First-principles data

| compound | case | theory | remark | result |
|---|---|---|---|---|
| Si–Si bond scission by OH⁻ in water for the silicon model cluster SiH$_2$(OH)–SiH$_2$SiH$_3$ | extra explicit waters: 3, etchant: 1 M, mechanism: associative | PBE0-D3(BJ)/SMD//B3LYP-D4 | this method missed its lab check; the change with temperature is unreliable | log10 of the Eyring rate per bond in s⁻¹ (80 °C, 1 mol/L of etchant) 4.9 |
| Si–N bond cleavage in Si(OSiH$_3$)(NH$_2$)$_2$-NHSiH$_3$ (silicon oxynitride cluster model) via acid hydrolysis with H$_3$O⁺ in water | extra explicit waters: 3, etchant: 1 M, mechanism: associative | ωB97M-V/C-PCM//B3LYP-D4 | this method missed its lab check; the change with temperature is unreliable; probably overstates the barrier, as another protonated group would leave first; ωB97M-V's Si-N barriers are far below those from measured etch rates | log10 of the Eyring rate per bond in s⁻¹ (80 °C, 1 mol/L of etchant) 3.8; log10 of the Eyring rate per bond in s⁻¹ (160 °C, 1 mol/L of etchant) 5.1 |
| the aqueous cleavage of the Si-H bond of SiH(SiH3)2-H (a cluster model of silicon) by HF with H3O⁺ | 3 further explicit waters, etchant at 1 mol/L, its parts already together, direct path with no adduct | LC-ωPBE-D3(BJ)/SMD//B3LYP-D4 | this method missed its lab check; the change with temperature is unreliable | log10 of the Eyring rate per bond in s⁻¹ (80 °C, 1 mol/L of preassociated etchant) -4.1 |
| aqueous Si-H hydrolysis of the SiGe model cluster SiH$_2$(GeH$_3$)-H by H2O | adduct-free direct route in pure H₂O, 3 explicit waters in addition to the reactants | r²SCAN-D4/SMD//B3LYP-D4 | this method missed its lab check; the change with temperature is unreliable | log10 of the Eyring rate per bond in s⁻¹ (80 °C, in pure water) -5.1; log10 of the Eyring rate per bond in s⁻¹ (160 °C, in pure water) -3.3 |
| the aqueous cleavage of the Si-N bond of SiH3-NHSiH3 (a cluster model of hydrogen-rich nitride or polysilazane) by H3PO4 | 3 further explicit waters, etchant at 1 mol/L, direct path with no adduct | LC-ωPBE-D3(BJ)/SMD//B3LYP-D4 | this method missed its lab check; the change with temperature is unreliable; ωB97M-V's Si-N barriers are far below those from measured etch rates | log10 of the Eyring rate per bond in s⁻¹ (80 °C, 1 mol/L of etchant) 3.3; log10 of the Eyring rate per bond in s⁻¹ (160 °C, 1 mol/L of etchant) 3.2 |
| breaking of the Ga-N bond in a cluster model of GaN, Ga(OH)$_2$(H$_2$O)-NHGa(OH)$_2$(H$_2$O), on reaction with NH$_3$ in the aqueous phase | explicit solvation by 3 further H2O, 1 mol dm⁻³ etchant, mechanism in which the metal first coordinates the new ligand | ωB97M-V/C-PCM//B3LYP-D4 | this method missed its lab check; the change with temperature is unreliable; the metal has fewer neighbors than in many solids, so may react far more easily than its film; the metal may hold too few waters; ωB97M-V's barriers on metals are below measured ones; forms with a further bridge, which can be much lower, were left out | log10 of the Eyring rate per bond in s⁻¹ (80 °C, 1 mol/L of etchant) 4.7 |
| peracetic acid (PAA) oxidation of the Si–Si bond of the Si model cluster Si(OH)$_3$–SiH$_3$ in aqueous solution | multistep oxidation in 1 M etchant with 3 extra explicit solvent waters | PBE0-D3(BJ)/SMD//B3LYP-D4 | this method missed its lab check; the change with temperature is unreliable | log10 of the Eyring rate per bond in s⁻¹ (80 °C, 1 mol/L of etchant) -1.0 |
| HF$_2$⁻ attack in aqueous solution that breaks the Si–Si bond of SiHF-Si on a (100)-type edge of a ten-atom silicon cage passivated with hydrogen | extra explicit waters: 3, etchant: 1 M, mechanism: associative | ωB97M-V/C-PCM//B3LYP-D4 | this method missed its lab check; the change with temperature is unreliable; B3LYP-D4 and ωB97M-V disagree, so the saddle may be misplaced | log10 of the Eyring rate per bond in s⁻¹ (80 °C, 1 mol/L of etchant) 1.5 |
| aqueous cleavage of the Ge-Si bond of Ge(OSiH3)2(SiH3)-SiH3 (a cluster model of SiGe under its native oxide) by water | adduct-free direct route in pure H₂O, 3 explicit waters in addition to the reactants | ωB97M-V/C-PCM//B3LYP-D4 | this method missed its lab check; the change with temperature is unreliable; ωB97M-V's barriers for Ge and SiGe are far above those from measured etch rates | log10 of the Eyring rate per bond in s⁻¹ (80 °C, in pure water) -13.9; log10 of the Eyring rate per bond in s⁻¹ (160 °C, in pure water) -10.6 |
| aqueous cleavage of the Si-O bond of Si(OH)-O at a bridgehead of the cage Si(OSiH2O)3SiH (a cluster model of SiO2) by HF | extra explicit waters: 3, etchant: 1 M, mechanism: associative | ωB97M-V/C-PCM//B3LYP-D4 | this method missed its lab check; the change with temperature is unreliable | log10 of the Eyring rate per bond in s⁻¹ (80 °C, 1 mol/L of etchant) 1.3 |
| HF-induced Ge–H bond breaking in the SiGe model cluster GeH(SiH$_3$)(OH)–H in water | extra explicit waters: 3, etchant: 1 M, mechanism: associative | LC-ωPBE-D3(BJ)/SMD//B3LYP-D4 | this method missed its lab check; the change with temperature is unreliable; ωB97M-V's barriers for Ge and SiGe are far above those from measured etch rates | log10 of the Eyring rate per bond in s⁻¹ (80 °C, 1 mol/L of etchant) -7.9 |
| aqueous-phase oxidation of GeH(GeH$_3$)(SiH$_3$)-SiH$_3$ (a model cluster for SiGe) with H$_2$O$_2$ at the Ge-Si bond | multistep oxidation in 1 M etchant with 3 extra explicit solvent waters | LC-ωPBE-D3(BJ)/SMD//B3LYP-D4 | this method missed its lab check; the change with temperature is unreliable; ωB97M-V's barriers for Ge and SiGe are far above those from measured etch rates | log10 of the Eyring rate per bond in s⁻¹ (80 °C, 1 mol/L of etchant) -12.8 |
| Si(OSiH$_3$)(OH)$_2$-OSiH$_3$ + NH$_4$⁺/F⁻ (aqueous Si–O cleavage, SiO$_2$ cluster model) | 3 extra explicit H2O, [preassociated etchant] = 1 M, associative mechanism | ωB97M-V/C-PCM//B3LYP-D4 | this method missed its lab check; the change with temperature is unreliable | log10 of the Eyring rate per bond in s⁻¹ (80 °C, 1 mol/L of preassociated etchant) 1.5 |
| aqueous cleavage of the Si-O bond of Si(OCH3)2(CH2OC(O)(C(CH3)(=CH2)))-OCH3 by OH⁻ | extra explicit waters: 3, etchant: 1 M, mechanism: associative | LC-ωPBE-D3(BJ)/SMD//B3LYP-D4 | this method missed its lab check; the change with temperature is unreliable | log10 of the Eyring rate per bond in s⁻¹ (80 °C, 1 mol/L of etchant) 1.9 |
| aqueous cleavage of the Si-O bond of Si(CH3)(OH)2-OSiH3 (a cluster model of a low-k organosilicate) by water (helped by NH4⁺) | extra explicit waters: 3, etchant: 1 M, mechanism: associative | ωB97M-V/C-PCM//B3LYP-D4 | this method missed its lab check; the change with temperature is unreliable | log10 of the Eyring rate per bond in s⁻¹ (80 °C, 1 mol/L of etchant) -7.1 |
| oxidative attack of CH3C(O)OOH on the Ge–H bond of the SiGe model cluster Ge(GeH$_3$)$_2$(SiH$_3$)-H in aqueous solution | concerted oxidation with 3 additional explicit waters, etchant concentration 1 mol L⁻¹ | LC-ωPBE-D3(BJ)/SMD//B3LYP-D4 | this method missed its lab check; the change with temperature is unreliable; B3LYP-D4 and ωB97M-V disagree, so the saddle may be misplaced; ωB97M-V's barriers for Ge and SiGe are far above those from measured etch rates | log10 of the Eyring rate per bond in s⁻¹ (80 °C, 1 mol/L of etchant) -9.1 |
| Si–Si bond oxidation in Si(OH)$_3$-SiH$_3$ (Si cluster model) by aqueous HO$_2$⁻ | multistep oxidation in 1 M etchant with 3 extra explicit solvent waters | PBE0-D3(BJ)/SMD//B3LYP-D4 | this method missed its lab check; the change with temperature is unreliable | log10 of the Eyring rate per bond in s⁻¹ (80 °C, 1 mol/L of etchant) 7.8 |
| the aqueous cleavage of the Si-N bond of SiH3-NHSiH3 (a cluster model of hydrogen-rich nitride or polysilazane) by HF | 3 further explicit waters, etchant at 1 mol/L, associative path | LC-ωPBE-D3(BJ)/SMD//B3LYP-D4 | this method missed its lab check; the change with temperature is unreliable; ωB97M-V's Si-N barriers are far below those from measured etch rates | log10 of the Eyring rate per bond in s⁻¹ (80 °C, 1 mol/L of etchant) 3.2 |
| aqueous-phase Si–N bond breaking by H$_3$PO$_4$ in silicon nitride modeled by the Si(NH$_2$)$_2$F-NHSiH$_3$ cluster | no further explicit waters, etchant at 1 mol/L, associative path | PBE0-D3(BJ)/SMD//B3LYP-D4 | this method missed its lab check; the change with temperature is unreliable; probably overstates the barrier, as another protonated group would leave first; ωB97M-V's Si-N barriers are far below those from measured etch rates | log10 of the Eyring rate per bond in s⁻¹ (80 °C, 1 mol/L of etchant) 4.9; log10 of the Eyring rate per bond in s⁻¹ (160 °C, 1 mol/L of etchant) 6.5 |
| wet-chemical oxidation of silicon by an aqueous HF/H$_2$O$_2$ mixture as modeled at the Si-Si bond of the SiH(SiH$_3$)$_2$-SiH$_3$ cluster | extra explicit H2O: 3, etchant: 1 M and preassociated, oxidation: multistep | r²SCAN-D4/SMD//B3LYP-D4 | this method missed its lab check; the change with temperature is unreliable | log10 of the Eyring rate per bond in s⁻¹ (80 °C, 1 mol/L of preassociated etchant) -2.7 |
| the aqueous cleavage of the Si-Ge bond of Si(GeH3)(OH)2-GeH3 (a cluster model of SiGe) by F⁻ | 3 further explicit waters, etchant at 1 mol/L, associative path | r²SCAN-D4/SMD//B3LYP-D4 | this method missed its lab check; the change with temperature is unreliable; ωB97M-V's barriers for Ge and SiGe are far above those from measured etch rates | log10 of the Eyring rate per bond in s⁻¹ (80 °C, 1 mol/L of etchant) 5.2 |
| aqueous cleavage of the Si-Si bond of Si(OH)3-SiH2BH3⁻ (a cluster model of boron-doped silicon) by HF | extra explicit waters: 3, etchant: 1 M, mechanism: associative | ωB97M-V/C-PCM//B3LYP-D4 | this method missed its lab check; the change with temperature is unreliable | log10 of the Eyring rate per bond in s⁻¹ (80 °C, 1 mol/L of etchant) -15.3 |
| aqueous Si-Ge scission with HF$_2$⁻ as the etching species (Si(OH)$_3$-GeH$_3$ cluster for SiGe) | extra explicit waters: 3, etchant: 1 M, mechanism: associative | r²SCAN-D4/SMD//B3LYP-D4 | this method missed its lab check; the change with temperature is unreliable; ωB97M-V's barriers for Ge and SiGe are far above those from measured etch rates | log10 of the Eyring rate per bond in s⁻¹ (80 °C, 1 mol/L of etchant) 5.7 |
| aqueous oxidation of the Si-Si bond of SiH-Si across the dimer of a nine-atom cage cut from Si(100) and capped with H (a cluster model of silicon) by H2O2 | multistep oxidation in 1 M etchant with 3 extra explicit solvent waters | PBE0-D3(BJ)/SMD//B3LYP-D4 | this method missed its lab check; the change with temperature is unreliable | log10 of the Eyring rate per bond in s⁻¹ (80 °C, 1 mol/L of etchant) -5.4 |